Computed values

Compound & Space group & Functional & Remark & Mean electron mass [m_e] \\
\hline
La2YTl3S3TeSe2 & P1 & PBEsol & - & 0.69 \\
As1 F5 K2 & I4mm & LDA & - & 1.12 \\
Ag1 Cl2 Cs1 I1 Li1 & P21 & r²SCAN & - & 0.43 \\
C4 Si3 Ti1 & Amm2 & PBEsol & doubtful & 0.54 \\
Hg1 Mg2 Mn1 Te4 & P3m1 & PBEsol & not the ground state; doubtful: the gap is so narrow that the bands may be inverted & 0.12 \\
ordered Cd0.4Zn0.6Te & I-4m2 & PBEsol & - & 0.07 \\
As2 Li3 Y1 & P-3m1 & r²SCAN+SOC & - & 0.31 \\
La3 S6 Sc1 & P3m1 & HSE06 & doubtful & 1.26 \\
Pb2CdSSe2 & Imm2 & mBEEF & doubtful & 0.23 \\
In1 K1 S2 & I-4m2 & r²SCAN & - & 0.27 \\
Cd2 Hg3 S3 Se2 & Imm2 & HSE06 & - & 0.07 \\
SrSi4O9 & P-6c2 & r²SCAN & - & 0.53 \\
AgCu2PSe4 & I-42m & HSE06 & - & 0.14 \\
F4 Li1 Rh1 & Cmmm & r²SCAN+D3(BJ) & doubtful & 6.12 \\
C2 Li1 S2 & C2/m & r²SCAN & - & 0.78 \\
Be1 Br4 Cu2 & I-42m & TM & - & 0.28 \\
As1 Ba1 Hg1 K1 & F-43m & LDA (VWN) & - & 0.18 \\
Hf3S5Se & R3 & r²SCAN+D3(BJ)-ATM+SOC & - & 0.60 \\
Mn3 O8 V2 & P-1 & r²SCAN+rVV10 & - & 2.24 \\
Cu2 Mg1 Se4 Si1 & I-42m & HSE06 & - & 0.17 \\
As2 Ga2 In3 P3 & R3m & HLE17 & doubtful: the gap is so narrow that the bands may be inverted & 0.05 \\
Au1 Li1 Lu2 O2 Te2 & P-4m2 & LDA & - & 0.75 \\
Al2 Ge1 Te1 & I-42d & PBEsol & doubtful & 0.32 \\
K1 Na1 Sc1 Te4 Y1 & P2/m & r²SCAN & doubtful & 0.66 \\